[r²SCAN-D4/SMD//B3LYP-D4] InCl2(H2O)-PH2 + H2O2 reaction in water (In–P bond oxidation, cluster model of InP), 3 additional explicit water molecules, 1 M etchant, stepwise oxidation (remark: this method missed its lab check; includes the metal's uptake of water; the metal may hold too few waters): Gibbs energy change ΔG for forming the prereaction complex from the separated reactants at 25 °C = 7.9 kJ mol⁻¹, ΔG‡ of the first step (H transfer) measured from the separated reactants at 25 °C = 68.8 kJ mol⁻¹, Gibbs energy of the first intermediate relative to the separated reactants (with the bond whole and no new group other than water on the metal, 25 °C) = 22.8 kJ/mol, Gibbs free energy ΔG at 25 °C of the second transition state, in which the In–O bond forms and hydrogen is transferred, referenced to infinitely separated reactants = 66.6 kJ mol⁻¹, free energy of intermediate 2, with the bond unbroken and a new non-aqua ligand on the metal centre, relative to the isolated reactants at 25 °C = 16.3 kJ mol⁻¹, Gibbs energy of the third transition state relative to the separated reactants (P-O forms, In-P breaks and O-O breaks, 25 °C) = 54.0 kJ/mol
[ωB97M-V/SMD//B3LYP-D4] HF2⁻ attack on a Si(OH)3-OSi(OH)3 cluster representing SiO2 with Si–O bond rupture in aqueous medium, associative attack at 1 molar etchant, with 6 more water molecules included explicitly (remark: this method missed its lab check): Gibbs energy change ΔG for forming the prereaction complex from the separated reactants at 25 °C = 2.3 kJ mol⁻¹, ΔG of TS1 for Si-F bond formation at 25 °C with respect to the separate reactants = 45.0 kJ mol⁻¹, G_rel of the intermediate (adduct, 25 °C, separated reactants as reference) = 19.7 kJ mol⁻¹, G_rel of transition state 2 (H transfer and Si–O bond rupture, 25 °C, zero at the isolated reactants) = 40.4 kJ mol⁻¹, free energy of the product complex with respect to the isolated reactants at 25 °C = 6.8 kJ mol⁻¹
[LC-ωPBE-D3(BJ)/SMD//B3LYP-D4] acid hydrolysis of the Si-O bond in Si(OH)3-OH by aqueous H3O⁺, associative attack at 1 molar etchant, with 3 more water molecules included explicitly (remark: this method missed its lab check; probably too high, as the hydronium must stay beside the bond): Gibbs energy change ΔG for forming the prereaction complex from the separated reactants at 25 °C = 32.4 kJ mol⁻¹, ΔG at 25 °C from the separated reactants to the first transition state (Si–O bond formation with hydrogen transfer) = 69.1 kJ mol⁻¹, G_rel of the intermediate (adduct, 25 °C, separated reactants as reference) = 67.8 kJ mol⁻¹, G_rel of transition state 2 (H transfer and Si–O bond rupture, 25 °C, zero at the isolated reactants) = 68.3 kJ mol⁻¹, free energy of the product complex with respect to the isolated reactants at 25 °C = 31.1 kJ mol⁻¹
[ωB97M-V/SMD//B3LYP-D4] HF-induced Ge–H bond breaking in the SiGe model cluster Ge(SiH3)2F–H in water, associative attack at 1 molar etchant, with 3 more water molecules included explicitly (remark: this method missed its lab check): Gibbs energy change ΔG for forming the prereaction complex from the separated reactants at 25 °C = 24.0 kJ mol⁻¹, G_rel of the intermediate (adduct, 25 °C, separated reactants as reference) = 42.3 kJ mol⁻¹, ΔG(separated reactants → TS2) for Ge–H bond cleavage with transfer of H at 25 °C = 122.7 kJ mol⁻¹, free energy of the product complex with respect to the isolated reactants at 25 °C = -2.3 kJ mol⁻¹
[ωB97M-V/SMD//B3LYP-D4] aqueous cleavage of the Al-O bond of [AlF2(H2O)3-OH2]⁺ by water, H₂O/H₂O exchange in pure water, 3 explicit waters in addition to the reactants (remark: this method missed its lab check): Gibbs energy change ΔG for forming the prereaction complex from the separated reactants at 25 °C = -4.1 kJ mol⁻¹, ΔG‡ (Al–O cleavage, 25 °C, vs. separated reactants) = 27.9 kJ mol⁻¹, free energy of the product complex with respect to the isolated reactants at 25 °C = -5.1 kJ mol⁻¹
[LC-ωPBE-D3(BJ)/SMD//B3LYP-D4] the aqueous cleavage of the Si-O bond of SiH2(OSiH3)-OSiH3 (a cluster model of hydrogen silsesquioxane) by HF, 3 further explicit waters, etchant at 1 mol/L, associative path (remark: this method missed its lab check): Gibbs energy change ΔG for forming the prereaction complex from the separated reactants at 25 °C = 33.2 kJ mol⁻¹, relative Gibbs free energy of TS1 (Si-F bond forming and 2 H transfers, 25 °C, separated reactants set to zero) = 50.9 kJ mol⁻¹, G_rel of the intermediate (adduct, 25 °C, separated reactants as reference) = 46.4 kJ mol⁻¹, G_rel of the second TS (Si–O bond rupture with 2 H transfers, 25 °C, isolated reactants = 0) = 46.4 kJ mol⁻¹, free energy of the product complex with respect to the isolated reactants at 25 °C = 27.7 kJ mol⁻¹
[LC-ωPBE-D3(BJ)/SMD//B3LYP-D4] V–O bond cleavage in VO(OH)2-OVO(OH)2 (a cluster model of V2O5) by H2O2 in aqueous solution with the reagent's O–O bond left intact, 3 additional explicit waters, etchant concentration 1 mol/L, via initial coordination of the entering group to the metal (remark: this method missed its lab check; includes the metal's uptake of water; the metal may hold too few waters; forms with a further bridge, which can be much lower, were left out): Gibbs energy change ΔG for forming the prereaction complex from the separated reactants at 25 °C = 30.3 kJ mol⁻¹, ΔG of TS1 for V-O bond formation at 25 °C with respect to the separate reactants = 46.4 kJ mol⁻¹, Gibbs free energy at 25 °C of intermediate Int1 (after the metal binds a new ligand other than water, before bond cleavage) referenced to the infinitely separated reactants = 38.6 kJ mol⁻¹, free energy of intermediate 2, with the bond unbroken and a new non-aqua ligand on the metal centre, relative to the isolated reactants at 25 °C = 26.2 kJ mol⁻¹, relative Gibbs energy of TS3 at 25 °C (V-O bond formation and H transfer, separated reactants = 0) = 45.0 kJ mol⁻¹, ΔG(separated reactants → Int3, 25 °C) with the bond unbroken and a new metal-bound group other than H₂O = -2.7 kJ mol⁻¹
[ωB97M-V/SMD//B3LYP-D4] aqueous cleavage of the Si-O bond of SiF3-OB(OH)3⁻ (a cluster model of borosilicate glass) by water (helped by H3PO4), associative attack at 1 molar etchant, with 3 more water molecules included explicitly (remark: this method missed its lab check): Gibbs energy change ΔG for forming the prereaction complex from the separated reactants at 25 °C = 0.6 kJ mol⁻¹, ΔG of TS1 for Si-O bond formation at 25 °C with respect to the separate reactants = 20.4 kJ mol⁻¹, Gibbs free energy at 25 °C of adduct intermediate Int1 referenced to the infinitely separated reactants = 9.0 kJ mol⁻¹, ΔG of TS2 vs. separated reactants (H transfer, 25 °C) = 24.6 kJ mol⁻¹, Gibbs free energy of the second intermediate (adduct) relative to the separated reactants at 25 °C = -2.7 kJ mol⁻¹, G(TS3, H transfer) − G(isolated reactants) at 25 °C = 9.4 kJ mol⁻¹
[PBE0-D3(BJ)/SMD//B3LYP-D4] aqueous cleavage of the Si-O bond of Si(OH)2(O⁻)-OSiH3 (a cluster model of SiO2 in an alkali) by H3PO4, associative attack at 1 molar etchant, with 3 more water molecules included explicitly (remark: this method missed its lab check): Gibbs energy change ΔG for forming the prereaction complex from the separated reactants at 25 °C = -69.8 kJ mol⁻¹, ΔG of TS1 for Si-O bond formation at 25 °C with respect to the separate reactants = -27.4 kJ mol⁻¹, G_rel of the intermediate (adduct, 25 °C, separated reactants as reference) = -26.3 kJ mol⁻¹, G_rel of transition state 2 (H transfer and Si–O bond rupture, 25 °C, zero at the isolated reactants) = -1.5 kJ mol⁻¹, free energy of the product complex with respect to the isolated reactants at 25 °C = -55.4 kJ mol⁻¹
[r²SCAN-D4/SMD//B3LYP-D4] H2F3⁻-induced splitting of the Si–N bond of the water-solvated silicon nitride cluster Si(NH2)3-N(SiH3)2, associative attack at 1 molar etchant, with 3 more water molecules included explicitly (remark: this method missed its lab check): Gibbs energy change ΔG for forming the prereaction complex from the separated reactants at 25 °C = -11.3 kJ mol⁻¹, ΔG of TS1 for Si-F bond formation at 25 °C with respect to the separate reactants = 16.9 kJ mol⁻¹, Gibbs free energy at 25 °C of adduct intermediate Int1 referenced to the infinitely separated reactants = -35.3 kJ mol⁻¹, Gibbs free energy of the second intermediate (adduct) relative to the separated reactants at 25 °C = -1.2 kJ mol⁻¹, free energy of the third transition state (Si-N bond breaking) with respect to the isolated reactants at 25 °C = 5.1 kJ mol⁻¹, free energy of the product complex with respect to the isolated reactants at 25 °C = -87.1 kJ mol⁻¹
[ωB97M-V/SMD//B3LYP-D4] H3PO4-aided aqueous reaction of water with the SiO2 model cluster Si(OH)3-OSi(OH)3 that breaks the Si–O bond, associative attack at 1 molar etchant, with 3 more water molecules included explicitly (remark: this method missed its lab check): Gibbs energy change ΔG for forming the prereaction complex from the separated reactants at 25 °C = 0.3 kJ mol⁻¹, ΔG of TS1 for Si-O bond formation at 25 °C with respect to the separate reactants = 60.3 kJ mol⁻¹, Gibbs free energy at 25 °C of adduct intermediate Int1 referenced to the infinitely separated reactants = 58.2 kJ mol⁻¹, G_rel of TS3 (breaking Si···O bond, 2 H transfers, zero at separated reactants, 25 °C) = 90.8 kJ mol⁻¹, free energy of the product complex with respect to the isolated reactants at 25 °C = 18.1 kJ mol⁻¹
[LC-ωPBE-D3(BJ)/SMD//B3LYP-D4] the aqueous oxidation of the Si-Si bond of Si(SiH3)(OH)2-SiH3 (a cluster model of silicon) by H2O2 with H3O⁺, 3 further explicit waters, etchant at 1 mol/L, its parts already together, multistep oxidation (remark: this method missed its lab check): Gibbs energy change ΔG for forming the prereaction complex from the separated reactants at 25 °C = 5.1 kJ mol⁻¹, G_rel of the intermediate (adduct, 25 °C, separated reactants as reference) = 54.5 kJ mol⁻¹, G_rel of TS2 (Si–O formation, Si–Si and O–O scission, 3 × H transfer, 25 °C, zero at isolated reactants) = 106.6 kJ mol⁻¹, free energy of the product complex with respect to the isolated reactants at 25 °C = -531.6 kJ mol⁻¹
[PBE0-D3(BJ)/SMD//B3LYP-D4] aqueous-phase scission of the Si-C linkage by HF in the Si(OH)2F-CH3 cluster representing a low-κ SiCOH dielectric, associative attack at 1 molar etchant, with 3 more water molecules included explicitly (remark: this method missed its lab check): Gibbs energy change ΔG for forming the prereaction complex from the separated reactants at 25 °C = 14.5 kJ mol⁻¹, ΔG at 25 °C from the separated reactants to the first transition state (Si–F bond formation with hydrogen transfer) = 51.2 kJ mol⁻¹, G_rel of the intermediate (adduct, 25 °C, separated reactants as reference) = 43.1 kJ mol⁻¹, ΔG(TS2) vs. separated reactants (Si–C scission, 2 H transfers, 25 °C) = 148.7 kJ mol⁻¹, free energy of the product complex with respect to the isolated reactants at 25 °C = -83.2 kJ mol⁻¹
[r²SCAN-D4/SMD//B3LYP-D4] wet-etch step in which aqueous F⁻ breaks the Si-Cl bond of Si(SiH3)3-Cl (a model cluster for silicon previously etched with a halogen), associative attack at 1 molar etchant, with 3 more water molecules included explicitly (remark: this method missed its lab check): Gibbs energy change ΔG for forming the prereaction complex from the separated reactants at 25 °C = 32.7 kJ mol⁻¹, G_rel of the intermediate (adduct, 25 °C, separated reactants as reference) = -14.7 kJ mol⁻¹, free energy of the product complex with respect to the isolated reactants at 25 °C = -28.5 kJ mol⁻¹
[LC-ωPBE-D3(BJ)/SMD//B3LYP-D4] the aqueous oxidation of the Si-H bond of SiH-H on an edge of a ten-atom cage cut from silicon and capped with H, as on a (100) face (a cluster model of silicon) by HO2⁻, 3 further explicit waters, etchant at 1 mol/L, multistep oxidation (remark: this method missed its lab check): Gibbs energy change ΔG for forming the prereaction complex from the separated reactants at 25 °C = 31.5 kJ mol⁻¹, ΔG of TS1 for Si-O bond formation at 25 °C with respect to the separate reactants = 40.7 kJ mol⁻¹, G_rel of the intermediate (adduct, 25 °C, separated reactants as reference) = 27.8 kJ mol⁻¹, Gibbs free energy of TS2 (H–O formation, Si–H and O–O cleavage, H transfer) relative to the separated reactants at 25 °C = 100.2 kJ mol⁻¹, free energy of the product complex with respect to the isolated reactants at 25 °C = -409.8 kJ mol⁻¹
[PBE0-D3(BJ)/SMD//B3LYP-D4] Si(GeH3)(OH)2-GeH3 + HOCl reaction in water (Si–Ge bond oxidation, cluster model of SiGe), 3 additional explicit water molecules, 1 M etchant, stepwise oxidation (remark: this method missed its lab check): Gibbs energy change ΔG for forming the prereaction complex from the separated reactants at 25 °C = 16.5 kJ mol⁻¹, G_rel of the intermediate (adduct, 25 °C, separated reactants as reference) = 65.0 kJ mol⁻¹, Gibbs energy of the second transition state relative to the separated reactants (Ge-O forms, Si-Ge breaks and O-Cl breaks, 25 °C) = 72.9 kJ/mol, free energy of the product complex with respect to the isolated reactants at 25 °C = -382.1 kJ mol⁻¹
[PBE0-D3(BJ)/SMD//B3LYP-D4] cleavage by aqueous HF of the Ge–N bond in a Ge(OH)3-NHGe(OH)3 cluster modeling the oxidized surface of germanium nitride, associative attack at 1 molar etchant, with 3 more water molecules included explicitly (remark: this method missed its lab check): Gibbs energy change ΔG for forming the prereaction complex from the separated reactants at 25 °C = 8.8 kJ mol⁻¹, ΔG at 25 °C from the separated reactants to the first transition state (Ge–F bond formation with hydrogen transfer) = 24.6 kJ mol⁻¹, Gibbs free energy at 25 °C of adduct intermediate Int1 referenced to the infinitely separated reactants = 18.5 kJ mol⁻¹, ΔG of TS2 vs. separated reactants (H transfer, 25 °C) = 18.5 kJ mol⁻¹, Gibbs free energy of the second intermediate (adduct) relative to the separated reactants at 25 °C = -19.6 kJ mol⁻¹, free energy of the third transition state (Ge-N bond breaking) with respect to the isolated reactants at 25 °C = 1.6 kJ mol⁻¹
[ωB97M-V/C-PCM//B3LYP-D4] reaction of Ge(OH)3-H with F⁻ in water that breaks the Ge–H bond, associative attack at 1 molar etchant, with 3 more water molecules included explicitly (remark: this method missed its lab check): Gibbs energy change ΔG for forming the prereaction complex from the separated reactants at 25 °C = 8.4 kJ mol⁻¹, ΔG of TS1 for Ge-F bond formation at 25 °C with respect to the separate reactants = 21.6 kJ mol⁻¹, Gibbs free energy at 25 °C of adduct intermediate Int1 referenced to the infinitely separated reactants = 11.2 kJ mol⁻¹, ΔG of TS2 vs. separated reactants (Ge–H cleavage, 25 °C) = 130.8 kJ mol⁻¹, ΔG of the second intermediate vs. separated reactants (bond broken, new group bound to the center, 25 °C) = 121.5 kJ mol⁻¹, G_rel of the 3rd TS (2 H transfers, T = 25 °C, separated reactants as reference) = 126.8 kJ mol⁻¹
[LC-ωPBE-D3(BJ)/SMD//B3LYP-D4] the aqueous cleavage of the Si-Si bond of SiF3-Si(SiH3)3 (a cluster model of silicon) by OH⁻, 3 further explicit waters, etchant at 1 mol/L, associative path (remark: this method missed its lab check): Gibbs energy change ΔG for forming the prereaction complex from the separated reactants at 25 °C = 46.5 kJ mol⁻¹, Gibbs free energy at 25 °C of adduct intermediate Int1 referenced to the infinitely separated reactants = -71.4 kJ mol⁻¹, relative Gibbs energy of TS2 (Si-Si cleavage, 25 °C, separated reactants = 0) = -16.0 kJ mol⁻¹, ΔG of the second intermediate vs. separated reactants (bond broken, new group bound to the center, 25 °C) = -22.6 kJ mol⁻¹, free-energy change for forming the third intermediate (cleaved bond, new group at the reaction centre) from the separated reactants at 25 °C = -13.4 kJ mol⁻¹, ΔG(TS4) vs. separated reactants (H transfer, 25 °C) = -13.6 kJ mol⁻¹
[ωB97M-V/SMD//B3LYP-D4] aqueous H2O2 oxidation, with HF participating, of the Ge–Si bond in a cluster mimicking SiGe (GeH2(SiH3)-SiH3), 3 extra waters included explicitly, relative to the preassociated etchant at 1 M, single-step oxidation path (remark: this method missed its lab check): Gibbs energy change ΔG for forming the prereaction complex from the separated reactants at 25 °C = 30.4 kJ mol⁻¹, Gibbs energy of the transition state relative to the separated reactants (Ge-O forms, Si-O forms, Ge-Si breaks, O-O breaks and 4 H transfers, 25 °C) = 118.4 kJ/mol, free energy of the product complex with respect to the isolated reactants at 25 °C = -402.9 kJ mol⁻¹
[PBE0-D3(BJ)/SMD//B3LYP-D4] cleavage of the B–F bond of [B(OH)2F-F]⁻ by OH⁻ in water, 1 M etchant, +3 explicit H2O, dissociative route (remark: this method missed its lab check; continuum solvation is poor at so high a charge): Gibbs energy change ΔG for forming the prereaction complex from the separated reactants at 25 °C = 30.7 kJ mol⁻¹, Gibbs energy of the first transition state relative to the separated reactants (B-F breaks, 25 °C) = 66.2 kJ/mol, Gibbs free energy of the intermediate (bond cleaved, nothing in its place) relative to the separated reactants at 25 °C = 32.3 kJ mol⁻¹, Gibbs free energy ΔG at 25 °C of the second transition state, in which the B–O bond forms and hydrogen is transferred, referenced to infinitely separated reactants = 75.1 kJ mol⁻¹, free energy of the product complex with respect to the isolated reactants at 25 °C = 1.5 kJ mol⁻¹
[PBE0-D3(BJ)/SMD//B3LYP-D4] the aqueous cleavage of the Si-N bond of Si(NHSiH3)2F-NHSiH3 (a cluster model of silicon nitride) by water (helped by NH4⁺), 3 further explicit waters, etchant at 1 mol/L, associative path (remark: this method missed its lab check): Gibbs energy change ΔG for forming the prereaction complex from the separated reactants at 25 °C = 25.9 kJ mol⁻¹, ΔG of TS1 for Si-O bond formation at 25 °C with respect to the separate reactants = 59.2 kJ mol⁻¹, Gibbs free energy at 25 °C of adduct intermediate Int1 referenced to the infinitely separated reactants = 46.5 kJ mol⁻¹, Gibbs free energy of the second intermediate (adduct) relative to the separated reactants at 25 °C = 70.2 kJ mol⁻¹, Gibbs energy of the third reaction intermediate (adduct) minus the summed Gibbs energies of the individual reactants at 25 °C = 69.2 kJ mol⁻¹, free energy of the adduct INT4 relative to the isolated reactants at 25 °C = 19.9 kJ mol⁻¹
[ωB97M-V/SMD//B3LYP-D4] the aqueous cleavage of the Hf-O bond of Hf(OH)3-OSi(OH)3 (a cluster model of a silicate of Hf) by HF, 3 further explicit waters, etchant at 1 mol/L, a path on which the metal first binds the new group (remark: this method missed its lab check; includes the metal's uptake of water; the metal may hold too few waters; forms with a further bridge, which can be much lower, were left out): Gibbs energy change ΔG for forming the prereaction complex from the separated reactants at 25 °C = -61.9 kJ mol⁻¹, ΔG of TS1 for Hf-F bond formation at 25 °C with respect to the separate reactants = -5.2 kJ mol⁻¹, Gibbs free energy at 25 °C of intermediate Int1 (after the metal binds a new ligand other than water, before bond cleavage) referenced to the infinitely separated reactants = -90.2 kJ mol⁻¹, Gibbs free energy of TS2 (2 H transfers) relative to the separated reactants at 25 °C = -49.7 kJ mol⁻¹, free energy of intermediate 2, with the bond unbroken and a new non-aqua ligand on the metal centre, relative to the isolated reactants at 25 °C = -56.9 kJ mol⁻¹, free energy of the third transition state (Hf-O bond breaking) with respect to the isolated reactants at 25 °C = -25.8 kJ mol⁻¹
[r²SCAN-D4/SMD//B3LYP-D4] aqueous Si(CH2SiH3)2(OH)-CH2SiH3 + HF2⁻ reaction (Si-C bond broken, SiC or SiCO cluster model), associative attack at 1 molar etchant, with 3 more water molecules included explicitly (remark: this method missed its lab check): Gibbs energy change ΔG for forming the prereaction complex from the separated reactants at 25 °C = 13.5 kJ mol⁻¹, ΔG of TS1 for Si-F bond formation at 25 °C with respect to the separate reactants = 77.2 kJ mol⁻¹, G_rel of the intermediate (adduct, 25 °C, separated reactants as reference) = 59.9 kJ mol⁻¹, ΔG‡(TS2) with respect to the separated reactants for Si–C scission with H transfer at 25 °C = 147.8 kJ mol⁻¹, free energy of the product complex with respect to the isolated reactants at 25 °C = -81.0 kJ mol⁻¹
[LC-ωPBE-D3(BJ)/SMD//B3LYP-D4] aqueous Si-O scission with the H3PO4/H3O⁺ pair as the etchant (Si(OH)F2-OSiH3 cluster for SiO2), associative route in 1 M pre-associated etchant with 3 extra explicit solvent waters (remark: this method missed its lab check): Gibbs energy change ΔG for forming the prereaction complex from the separated reactants at 25 °C = 18.3 kJ mol⁻¹, ΔG of TS1 for Si-O bond formation at 25 °C with respect to the separate reactants = 36.3 kJ mol⁻¹, Gibbs free energy at 25 °C of adduct intermediate Int1 referenced to the infinitely separated reactants = 25.0 kJ mol⁻¹, ΔG of TS2 vs. separated reactants (H transfer, 25 °C) = 48.9 kJ mol⁻¹, Gibbs free energy of the second intermediate (adduct) relative to the separated reactants at 25 °C = 49.2 kJ mol⁻¹, free energy of the third transition state (Si-O bond breaking) with respect to the isolated reactants at 25 °C = 55.8 kJ mol⁻¹
[PBE0-D3(BJ)/SMD//B3LYP-D4] aqueous Si(OH)3-CH2SiH3 + OH⁻ reaction (Si-C bond broken, SiC or SiCO cluster model), 1 further explicit water, etchant at 1 mol/L, associative path (remark: this method missed its lab check; with so few waters the separated reactants lie too high, so the etchant seems too reactive): Gibbs energy change ΔG for forming the prereaction complex from the separated reactants at 25 °C = -25.7 kJ mol⁻¹, ΔG at 25 °C from the separated reactants to the first transition state (Si–O bond formation with hydrogen transfer) = 30.8 kJ mol⁻¹, G_rel of the intermediate (adduct, 25 °C, separated reactants as reference) = 7.6 kJ mol⁻¹, ΔG‡(TS2) with respect to the separated reactants for Si–C scission with H transfer at 25 °C = 67.2 kJ mol⁻¹, free energy of the product complex with respect to the isolated reactants at 25 °C = -95.8 kJ mol⁻¹
[PBE0-D3(BJ)/SMD//B3LYP-D4] the aqueous cleavage of the Si-O bond of Si(OH)2-O in the ring Si(OH)2O(Si(OH)2O) (a cluster model of strained SiO2) by HF2⁻, 3 further explicit waters, etchant at 1 mol/L, associative path (remark: this method missed its lab check): Gibbs energy change ΔG for forming the prereaction complex from the separated reactants at 25 °C = -11.4 kJ mol⁻¹, ΔG of TS1 for Si-F bond formation at 25 °C with respect to the separate reactants = 15.1 kJ mol⁻¹, G_rel of the intermediate (adduct, 25 °C, separated reactants as reference) = -40.3 kJ mol⁻¹, G_rel of transition state 2 (H transfer and Si–O bond rupture, 25 °C, zero at the isolated reactants) = -36.6 kJ mol⁻¹, free energy of the product complex with respect to the isolated reactants at 25 °C = -99.6 kJ mol⁻¹
[LC-ωPBE-D3(BJ)/SMD//B3LYP-D4] the aqueous cleavage of the Si-N bond of Si(NHSiH3)(NH2)2-NHSiH3 (a cluster model of silicon nitride) by water, 3 further explicit waters, in pure water, associative path (remark: this method missed its lab check): Gibbs energy change ΔG for forming the prereaction complex from the separated reactants at 25 °C = 13.4 kJ mol⁻¹, ΔG of TS1 for Si-O bond formation at 25 °C with respect to the separate reactants = 76.9 kJ mol⁻¹, Gibbs free energy at 25 °C of adduct intermediate Int1 referenced to the infinitely separated reactants = -7.3 kJ mol⁻¹, ΔG of TS2 vs. separated reactants (H transfer, 25 °C) = 34.0 kJ mol⁻¹, Gibbs free energy of the second intermediate (adduct) relative to the separated reactants at 25 °C = 28.7 kJ mol⁻¹, Gibbs energy of the third reaction intermediate (adduct) minus the summed Gibbs energies of the individual reactants at 25 °C = 10.0 kJ mol⁻¹
[LC-ωPBE-D3(BJ)/SMD//B3LYP-D4] H2O2-induced Hf–N bond breaking without O–O dissociation at an oxidized hafnium nitride surface in water (cluster model: Hf(OH)3-NHHf(OH)3), 3 additional explicit waters, etchant concentration 1 mol/L, via initial coordination of the entering group to the metal (remark: this method missed its lab check; includes the metal's uptake of water; the metal may hold too few waters; forms with a further bridge, which can be much lower, were left out): Gibbs energy change ΔG for forming the prereaction complex from the separated reactants at 25 °C = -163.9 kJ mol⁻¹, ΔG at 25 °C from the separated reactants to the first transition state (Hf–O bond formation with hydrogen transfer) = -100.9 kJ mol⁻¹, Gibbs free energy at 25 °C of intermediate Int1 (after the metal binds a new ligand other than water, before bond cleavage) referenced to the infinitely separated reactants = -169.6 kJ mol⁻¹, free energy of intermediate 2, with the bond unbroken and a new non-aqua ligand on the metal centre, relative to the isolated reactants at 25 °C = -164.9 kJ mol⁻¹, free energy of the product complex with respect to the isolated reactants at 25 °C = -239.5 kJ mol⁻¹
[ωB97M-V/SMD//B3LYP-D4] the aqueous cleavage of the Si-O bond of SiF3-OSO2OH (a cluster model of SiO2 in sulfuric acid) by HF, 3 further explicit waters, etchant at 1 mol/L, associative path (remark: this method missed its lab check): Gibbs energy change ΔG for forming the prereaction complex from the separated reactants at 25 °C = -37.0 kJ mol⁻¹, relative Gibbs free energy of TS1 (Si-F bond forming and 2 H transfers, 25 °C, separated reactants set to zero) = -17.7 kJ mol⁻¹, G_rel of the intermediate (adduct, 25 °C, separated reactants as reference) = -55.5 kJ mol⁻¹, free energy of the product complex with respect to the isolated reactants at 25 °C = -54.2 kJ mol⁻¹
[r²SCAN-D4/SMD//B3LYP-D4] the aqueous oxidation of the Si-H bond of Si(AsH2)(SiH3)(OH)-H (a cluster model of silicon with arsenic) by H2O2, 3 further explicit waters, etchant at 1 mol/L, multistep oxidation (remark: this method missed its lab check): Gibbs energy change ΔG for forming the prereaction complex from the separated reactants at 25 °C = 14.5 kJ mol⁻¹, G_rel of the intermediate (adduct, 25 °C, separated reactants as reference) = 55.0 kJ mol⁻¹, Gibbs free energy of TS2 (H–O formation, Si–H and O–O cleavage, H transfer) relative to the separated reactants at 25 °C = 69.3 kJ mol⁻¹, free energy of the product complex with respect to the isolated reactants at 25 °C = -423.9 kJ mol⁻¹
[LC-ωPBE-D3(BJ)/SMD//B3LYP-D4] water attack on the SiN_x model cluster Si(NH2)2F-NHSiH3 in the aqueous phase with rupture of the Si–N bond, +6 explicit H2O, pure H2O, associative (remark: this method missed its lab check): Gibbs energy change ΔG for forming the prereaction complex from the separated reactants at 25 °C = 13.2 kJ mol⁻¹, ΔG of TS1 for Si-O bond formation at 25 °C with respect to the separate reactants = 44.0 kJ mol⁻¹, Gibbs free energy at 25 °C of adduct intermediate Int1 referenced to the infinitely separated reactants = 33.0 kJ mol⁻¹, Gibbs free energy of the second intermediate (adduct) relative to the separated reactants at 25 °C = 51.8 kJ mol⁻¹, Gibbs energy of the third reaction intermediate (adduct) minus the summed Gibbs energies of the individual reactants at 25 °C = -35.5 kJ mol⁻¹, ΔG(TS4) vs. separated reactants (H transfer, 25 °C) = 20.4 kJ mol⁻¹